Calculated properties

| compound | system | functional | remark | result |
|---|---|---|---|---|
| amorphous InGaZnO4 (cooled at 3 K/ps) | Ga atom (neighbours O at 1.81, 1.82, 1.88 and 1.92 Å; nearest metal Zn at 3.05 Å; 2.86 Å from the defect) at interstitial H (charge +1; as a hydroxyl; nearest metals Zn at 2.5 Å, In at 2.6 Å, Ga at 2.9 Å, Zn at 2.9 Å and Zn at 3.1 Å) | LAK ΔSCF on r2SCAN geometries | not checked against measurements; a learned potential made the glass; includes a lasting rearrangement of the glass; without the cell's charged background, about 0.2 eV higher per unit of positive charge | core-level Ga 2p binding-energy shift (relative to its element's mean in the defect-free film) 0.04 eV |
| gas-phase reaction Co(CO)2(NO)(NH3) → Co(CO)2(NO) + NH3 | - | r2SCAN-D4//PBE0-D3(BJ) | this method missed its lab check; the program warned about an electronic state | bond dissociation enthalpy at 298 K 112.3 kJ/mol |